First-principles data

Calculations on ZrSb2O6F2 (space group P-3m1) with vdW-DF-cx yield a formation enthalpy of -1.81 eV atom⁻¹.

With DFT (PBEsol), we obtain for Ga₃Al₂P₄N (space group R3m, No. 160) a bulk modulus of 92 GPa.

With HISS+SOC, we obtain for Mg4SnSe2Te3 (space group R3m) (-1% biaxial strain in the (0001) plane) a cell volume per atom of 24.7 Å³ per atom.

With PET-OMat-S+D3(BJ) (machine-learned potential), we obtain for BaIn₂P₂ (space group R3̄m, No. 166) a lowest optical phonon frequency at Γ (imaginary shown as negative) of 57.77 cm^-1, an isotropic average of the lattice thermal conductivity tensor at 300 K of 6.951 W m⁻¹ K⁻¹, an in-plane (⊥ c) lattice thermal conductivity at 300 K of 7.485 W m⁻¹ K⁻¹, a lattice thermal conductivity parallel to c (300 K) of 5.882 W m⁻¹ K⁻¹ and a mean κ_lat of the monoisotopic crystal at T = 300 K of 6.982 W m⁻¹ K⁻¹.

Calculations on full-Heusler CrCo₂Al (+2% biaxial strain in the (001) plane, other dimensions held) with r2SCAN meta-GGA yield a lowest optical phonon frequency at Γ (imaginary shown as negative) of 228.2 cm^-1.

Calculations on YTiNb2Ge2 (space group P4mm) (on the lattice of YScNb2Ge2) with BEEF-vdW yield a theoretical energy gap of 0.00 eV.

Calculations on CoAlSi (space group P2₁/m, No. 11) with r2SCAN meta-GGA (remark: without LO-TO splitting) yield a highest-frequency Γ mode without LO–TO splitting of 460 cm^-1.

With SOGGA, we obtain for Al2In2NP3 (space group Cm) a mixing energy relative to In₄NP₃ and Al₄NP₃ in the Cm structure of 45.10 meV/atom.

With BEEF-vdW, we obtain for Li₂SrTiO₄ (space group I4̄2m, No. 121) a lowest optical phonon frequency at Γ (imaginary shown as negative) of 159.8 cm^-1.

With PET-OMAD-S (machine-learned potential), we obtain for Sr₃Cu₂Mg₂P₄ (space group P3̄m1, No. 164) a formation enthalpy of -0.90 eV atom⁻¹.

With optB88-vdW, we obtain for VMo (space group Pm-3m) a cell volume per atom of 14.5 Å³ per atom.

With MACE-MPA-0 (machine-learned potential), we obtain for Hf₃TiCN₂ (space group I4mm, No. 107) a shear modulus (VRH average) of 140.9 GPa, a Young's modulus (Voigt–Reuss–Hill average) of 351.3 GPa, a C11 of 432.9 GPa, a C12 of 128.3 GPa, a C13 of 137.5 GPa and a C33 of 407.3 GPa.